First-principles data

1. orthorhombic BaAuInSb (Cmcm, #63): r2SCAN+rVV10 magnetization M 0.00 μB per atom
2. TiBeC (P63/mmc): phonons alone in r2SCAN, at 300 K electronic mean free path ℓ at T = 300 K calculated with r²SCAN 23.0 nm
3. monoclinic Hg2I2ClF (Cm, #8): r2SCAN+rVV10 atomic volume 30.9 Å3/atom
4. tetragonal Ta3S (P4/nmm, #129): DFT-r2SCAN magnetization M 0.00 μB per atom